{"compound": "low-density a-InGaZnO4 (ρ = 5.53 g/cm³)", "system": "In atom (bonded to 6 O; to 5 O without the defect; 3.19 Å from the defect) at an O vacancy holding one H (charge +1; as H on metal; the missing O was bonded to 2 In and 1 Zn; nearest metals In at 1.9 Å, In at 2.0 Å, In at 3.2 Å, Zn at 3.4 Å and In at 3.4 Å)", "method": "r2SCAN meta-GGA", "remark": "not checked against measurements; a learned potential made the glass; includes a lasting rearrangement of the glass; without the cell's charged background, about 0.2 eV higher per unit of positive charge; with the core hole its sign may differ", "initial-state In 1s binding-energy shift (relative to its element's mean in the defect-free film) [eV]": -0.23, "initial-state In 1s binding-energy shift (relative to the same atom without the defect) [eV]": -0.14}
{"compound": "amorphous In2O3 (a-In2O3)", "system": "In atom (neighbours O at 2.07, 2.07, 2.15, 2.15 and 2.29 Å; nearest metal In at 3.24 Å; 2.43 Å from the defect) at an O vacancy (charge +2; the missing O was bonded to 3 In; nearest metals In at 2.4 Å, In at 2.6 Å, In at 2.8 Å, In at 3.8 Å and In at 3.9 Å)", "method": "r2SCAN meta-GGA", "remark": "not checked against measurements; a learned potential made the glass; without the cell's charged background, about 0.2 eV higher per unit of positive charge; with the core hole its sign may differ", "initial-state In 1s binding-energy shift (relative to its element's mean in the defect-free film) [eV]": 0.31, "initial-state In 1s binding-energy shift (relative to the same atom without the defect) [eV]": 0.60}
{"compound": "amorphous mixed oxide of indium, gallium and zinc in the atomic proportions 2:1:1", "system": "In atom (bonded to 6 O; 2.58 Å from the defect) at interstitial H (charge +1; as a hydroxyl; nearest metals Zn at 2.4 Å, Ga at 2.5 Å, In at 2.6 Å, In at 2.7 Å and In at 2.7 Å)", "method": "r2SCAN meta-GGA", "remark": "not checked against measurements; a learned potential made the glass; without the cell's charged background, about 0.2 eV higher per unit of positive charge; with the core hole its sign may differ", "initial-state In 1s binding-energy shift (relative to its element's mean in the defect-free film) [eV]": 0.22, "initial-state In 1s binding-energy shift (relative to the same atom without the defect) [eV]": 0.05}
{"compound": "amorphous In-Ga-Zn oxide (In:Ga:Zn = 10:1:1)", "system": "In atom (bonded to 5 O; 3.42 Å from the defect) at interstitial H (charge +1; as a hydroxyl; nearest metals Ga at 2.4 Å, In at 2.6 Å, In at 2.9 Å, In at 3.1 Å and In at 3.3 Å)", "method": "r2SCAN meta-GGA", "remark": "not checked against measurements; a learned potential made the glass; includes a lasting rearrangement of the glass; without the cell's charged background, about 0.2 eV higher per unit of positive charge; with the core hole its sign may differ", "initial-state In 1s binding-energy shift (relative to its element's mean in the defect-free film) [eV]": 0.09, "initial-state In 1s binding-energy shift (relative to the same atom without the defect) [eV]": 0.03}
{"compound": "amorphous mixed oxide of indium, gallium and zinc in the atomic proportions 5:1:6", "system": "In atom (bonded to 5 O; 3.98 Å from the defect) at an O vacancy (charge +2; the missing O was bonded to 4 In; nearest metals In at 1.7 Å, In at 2.1 Å, In at 2.3 Å, In at 2.5 Å and Zn at 3.2 Å)", "method": "r2SCAN meta-GGA", "remark": "not checked against measurements; a learned potential made the glass; includes a lasting rearrangement of the glass; without the cell's charged background, about 0.2 eV higher per unit of positive charge; with the core hole its sign may differ", "initial-state In 1s binding-energy shift (relative to its element's mean in the defect-free film) [eV]": 0.01, "initial-state In 1s binding-energy shift (relative to the same atom without the defect) [eV]": 0.28}